rev-vdW-DF2 run on reaction AlF* → Al* + F* on Al-terminated D023-ZrAl3(110) finished: Al-F distance in the transition state (breaking bond) = 2.50 Å, magnitude of the transition state's imaginary frequency (rigid slab) = 88 cm-1, net Bader charge on the adsorbate in the transition state = -0.71 e, zero-point correction to the forward barrier = -0.02 eV